Simulation summary

Q: What does transition-state theory on r2SCAN+rVV10 (no better than guessing on published processes) give for the initial uptake of bis(ethylcyclopentadienyl)ruthenium after the inhibitor aniline (100 Pa; a full layer wherever it stays) on bare Ru(0001) vs. a-Ta2O5 (4.7 OH/nm²) (partial pressure of the precursor: 10 Pa) (remark: this method missed its lab check on sticking probabilities; first steps on ideal surfaces, not a film's selectivity; one patch of a glass that a learned potential made; the slab has a lower form; this approach missed its lab check on selectivity; uptake on Ru(0001) may be too high; uptake on Ta2O5 is rough)?
A: The log10 of the ratio of the uptake rate on Ru(0001) to that on Ta2O5 at 250 °C is 36.4 and the log10 of the ratio of the uptake rate on Ru(0001) to that on Ta2O5 at 350 °C is 31.5.